{"formula": "low-density a-InGaZnO4 model with ρ = 5.24 g·cm⁻³", "case": "random atom, pristine", "xc": "HSE06 ΔSCF on r2SCAN geometries", "remark": "not checked against measurements; a learned potential made the glass", "ΔEB(Zn 2p) relative to the Zn average in the defect-free film (mean of 16 sites) [eV]": 0.16, "Zn 2p binding energy minus its mean over Zn atoms in the defect-free film, lowest of 16 sites [eV]": -0.49, "Zn 2p core-level shift (CLS) from the mean Zn 2p BE of the defect-free film, maximum across 16 sites [eV]": 0.85, "1σ of the Zn 2p CLS (N = 16 sites) [eV]": 0.38}